Calculated properties

Compound  Symmetry  Case  Theory  Remark  Result
amorphous In-Ga-Zn-O (In:Ga:Zn = 1:1:2)  -  In atom (neighbours O at 2.03, 2.05, 2.05 and 2.09 Å; nearest metal In at 3.27 Å; 2.46 Å from the defect) at an O vacancy (charge +2; the missing O was bonded to 2 In and 1 Ga; nearest metals In at 2.2 Å, Ga at 2.5 Å, In at 2.5 Å, Zn at 3.4 Å and In at 3.9 Å)  LAK ΔSCF on r²SCAN geometries  not checked against measurements; a learned potential made the glass; includes a lasting rearrangement of the glass; without the cell's charged background, about 0.2 eV higher per unit of positive charge  In 3d BE shift vs. mean In BE of the defect-free film -0.28 eV
cubic NiSi2  Fm-3m, cubic  randomly distributed C interstitials, N_defects/N_sites = 5.8/100  LDA on PBEsol geometries  many defects may have changed form on relaxing; not fully relaxed  density of states at the Fermi level 0.27 states/(eV atom)
the gas-phase dissociative electron attachment e⁻ + CHClBr → CClBr⁻ + H  -  -  PBE0-D3(BJ)//ωB97X-D3(BJ)  not checked against measurements  thermodynamic energy threshold E_thr at 0 K 1.94 eV
Si-N bond scission by aqueous HF in Si(NHSiH3)2(OH)-NHSiH3 (a model cluster for Si3N4)  -  plus 3 explicit H2O, etchant conc. 1 M, proceeding associatively  LC-ωPBE-D3(BJ)/SMD//B3LYP-D4  this method missed its lab check; the change with temperature is unreliable; ωB97M-V's Si-N barriers are far below those from measured etch rates  common logarithm of the transition-state theory (TST) rate per bond per second in 1 molar etchant at 80 °C 4.1
reactant-side complex (gas-phase addition, VOCl3 + NH3 → V(NH2)(OH)Cl3)  -  multiplicity: singlet  PW6B95-D3(BJ)//ωB97X-D3(BJ)  not checked against measurements  H − H(separated reactants) at 298 K -55.3 kJ mol⁻¹
amorphous Al2O3 with 7.2×10¹⁴ OH/cm²  -  MoO2Cl2 adsorbed on a full inhibitor layer of (dimethylamino)trimethylsilane (bound by SiMe3(NMe2) + H* → SiC3H9* + C2H7N; 2.7 per nm²), slab cell with a surface area of 1.11 nm²  ωB97M-V//r²SCAN+rVV10  not checked against measurements; one patch of a glass that a learned potential made; the slab has a lower form  energy of molecular adsorption, with negative values meaning bound -0.69 eV
the gas-phase dissociative ionization e⁻ + TiI3 → TiI2 + I⁺ + 2 e⁻  -  -  r²SCAN-D4//ωB97X-D3(BJ)  not checked against measurements; includes a large, rough spin-orbit shift  thermodynamic energy threshold E_thr at 0 K 13.49 eV
diamond cubic Si  Fd-3m  vacancy of Si next to interstitial H, charge 0, Cs symmetry, atom: the defect's H, with 1 Si as neighbours  DFT (r2SCAN)  -  highest single-atom vibrational wavenumber with all other atoms frozen 2126 cm-1; middle principal Einstein frequency of the atom with the rest of the lattice held fixed 584 cm-1; Einstein-oscillator wavenumber ν̃_E for one atom vibrating along its axis of smallest force constant in an otherwise rigid lattice 555 cm-1
a bilayer of WSSe (S-W-Se from the bottom) on MoSe2 in AbA AbA stacking  -  sites lettered from the bottom, anions in capitals, strained to a common lattice  rev-vdW-DF2  not checked against measurements; sensitive to the choice of valence shells  ΔE relative to AbA BcB stacking 77.95 meV per unit cell; interlayer spacing d (between the facing atomic planes) 3.709 angstrom
amorphous In-Ga-Zn-O (In:Ga:Zn = 3:1:1)  -  O atom (neighbours Zn at 1.91 Å (which has 4 O), Zn at 2.03 Å (5 O), In at 2.16 Å (6 O), Zn at 2.28 Å (5 O)), undefected host, quenched structure no. 1, broadening width 1 eV, energies corrected to reproduce the experimental peak in ZnO  r²SCAN with a full core hole  not checked against measurements; a learned potential made the glass  O K-edge absorption intensity at the top of peak 1 of 5 (as a cross section) 1.06 Mb; σ_peak (O K-edge, 2nd of 5 peaks) 0.82 Mb; maximum cross-section of the 3rd of 5 peaks in the O K-edge absorption spectrum 0.49 Mb; O K-edge absorption cross section at the 4th of 5 peaks 0.46 Mb; O K-edge absorption cross section at the 5th of 5 peaks 0.40 Mb
polar orthorhombic (Pca21) Hf0.5Zr0.5O2  -  (001) film at +2% biaxial strain, one quasi-random Hf16Zr16O64 cell, single domain, axis 1 the long one and 3 along the polarization as counted from fluorite  DFT (LDA)  not checked against measurements  stiffness coefficient C44 88 GPa; stiffness coefficient C55 84 GPa; stiffness coefficient C66 118 GPa
S vacancy near the interface of a-Al2O3 on ML MoS2  -  1.5 Å into the monolayer MoS2 from interface 1, total charge 0, reaction: the S vacancy + H2 → 2 H on its cations  HSE06+D3(BJ) + transition-state theory with a kT/h prefactor  one path at one site in one model; a lower spin state wasn't relaxed; not checked against measurements  log10 of the forward rate constant (s⁻¹) from the ZPE-corrected barrier at 125 °C 6.0; log10 of the forward rate constant (s⁻¹) from the ZPE-corrected barrier at 400 °C 9.1; log10 of the backward rate constant in s⁻¹, including ZPE correction, at 125 °C -0.1; log10 of the backward rate constant in s⁻¹, including ZPE correction, at 400 °C 5.4
hydroxylated monoclinic ZrO2(-111), with 2.3 terminal OH, 2.3 bridging OH and 2.3 H2O per nm²  -  band of the bend of OH bonded to two Zr (the higher in wavenumber of 2 such; 3 modes per cell), 1.3 nm² cell  DFT (PBEsol)  such values missed their lab check in r2SCAN+rVV10  intensity-weighted band center in the harmonic approximation 949 cm-1
anatase TiO2  -  copper on the titanium site (CuTi), charge -2, spin 1/2, about C2v symmetry, nucleus: Ti with 6 O at 1.86 to 2.01 Å, 3.71 Å from the atom with the most spin, mean of 2 alike  hybrid DFT (HSE06)  -  ∫(ρ↑ − ρ↓) dV over the atom's Voronoi cell 0.011 electrons; net s-electron spin within the atom's projector augmented-wave sphere 0.001 electrons; l = 1 component of the spin population in the atom's PAW sphere 0.001 electrons; atomic d spin population ρd (PAW sphere) 0.012 electrons
hydrogen-passivated Ge(100)-2×1 surface with one hydrogen atom on each dimer atom  -  etch step (*Ge)GeF3 + H2O(g) → *GeH + GeF3(OH)(g) (H2O breaking the last Ge-Ge back bond; once the site has reacted with 2 HF), 1.28 nm² slab model  transition-state theory on HSE06-D3(BJ)//r²SCAN+rVV10  r2SCAN+rVV10 missed its lab check on barriers  base-10 logarithm of the reaction rate in s⁻¹ per unoccupied site, starting from the gaseous reactant at 1 Torr and 25 °C -30.6; base-10 logarithm of the reaction rate in s⁻¹ per unoccupied site, starting from the gaseous reactant at 1 Torr and 250 °C -16.6; base-10 logarithm of the reaction rate in s⁻¹ per unoccupied site, starting from the gaseous reactant at 1 Torr and 600 °C -9.0; log10(k/s⁻¹) for barrier crossing from the adsorbed state at 25 °C -25.2; log10(k/s⁻¹) for barrier crossing from the adsorbed state at 250 °C -9.6; log10(k/s⁻¹) for barrier crossing from the adsorbed state at 600 °C -1.2
SiO2(101) (α-cristobalite, single SiOH: 4.9 nm⁻²)  -  surface Si atom (bonded to 3 O, and to Al of the adsorbate; 1.7 Å below the adsorbate-free surface's top heavy atom) beside reacted AlCl (turned into AlClHO (with OH from the slab, on O and Si)), θ = 0.61 nm⁻²  HSE06 ΔSCF on r²SCAN+rVV10 geometries  its lab check passed, but had no case like this; other products may be lower  Si 2p3/2 binding energy (referenced to the vacuum level of the adsorbate-free surface, calibrated to one measured line) 107.54 eV; ΔBE(Si 2p3/2) vs. the substrate peak -1.15 eV